Fluorine at the antimony position in zinc-blende gallium(III) antimonide (F-43m) (neutral charge state, relaxed off-site F, interstitial-vacancy-like configuration) was studied in GGA-PBEsol (remark: from a small supercell, whose images affect the defect strongly), where its fluorine–gallium separation (2 closest Ga atoms neighbouring F or its initial position) equals 2.06 Å, its F–Ga distance for the 3rd nearest Ga atom among the neighbors of F and of its initial site equals 3.16 Å and its fluorine–gallium separation for the 4th closest Ga in the combined coordination environment of F and its unrelaxed site equals 3.18 Å.